Computed values

At the ωB97X-D3(BJ) level, the reactant complex of the gas-phase protolysis NiCl2 + CH3CH(CH3)OH → Ni(CH3CH(CH3)O)Cl + HCl (triplet) shows a H-Cl internuclear distance for the bond formed in going from reactants to products of 2.75 Å and a Mayer bond order of the H–Cl bond formed in the reaction of 0.03.
At the ωB97X-D3(BJ) level, the transition state of the gas-phase silylation Ni(tmeda)Cl2 + SiH4 → Ni(tmeda)(SiH3)Cl + HCl (triplet path; tmeda: tetramethylethylenediamine) shows a H···Cl separation in the nascent bond of 1.38 Å and a Mayer bond order of the developing hydrogen–chlorine bond of 0.71.
According to ωB97X-D3(BJ), the gas-phase protonolysis TS for Zr(NH₂)Cl₃ + NH₃ → Zr(NH₂)₂Cl₂ + HCl (singlet-state reaction) has a H···Cl separation in the nascent bond of 1.31 Å and a Mayer bond order of the developing hydrogen–chlorine bond of 0.86.
According to ωB97X-D3(BJ), an intermediate of the gas-phase silylation PtCl2(CO)2 + SiHCl3 → Pt(SiCl3)Cl(CO)2 + HCl (singlet, whose only reacting bonds are the old Pt-Cl and the new Pt-Si) has a H-Cl internuclear distance for the bond formed in going from reactants to products of 2.70 Å and a Mayer bond order of the H–Cl bond formed in the reaction of 0.03.
According to ωB97X-D3(BJ), the reactant complex of the gas-phase protolysis Zr(NH2)2Cl2 + NH3 → Zr(NH2)3Cl + HCl (singlet) has a H-Cl internuclear distance for the bond formed in going from reactants to products of 3.14 Å and a Mayer bond order of the H–Cl bond formed in the reaction of 0.00.
According to ωB97X-D3(BJ), the transition state for protolytic elimination of HCl from HfCl₄ + CH₃C(O)OH to form Hf(CH₃C(O)O)Cl₃ in the gas phase (singlet-state reaction) has a H···Cl separation in the nascent bond of 1.48 Å and a Mayer bond order of the developing hydrogen–chlorine bond of 0.60.
According to ωB97X-D3(BJ), the pre-reaction complex of the gas-phase protolysis Ta(NH₂)₂Cl₃ + NH₃ → Ta(NH₂)₃Cl₂ + HCl (spin-zero state) has a H-Cl internuclear distance for the bond formed in going from reactants to products of 2.83 Å and a Mayer bond order of the H–Cl bond formed in the reaction of 0.00.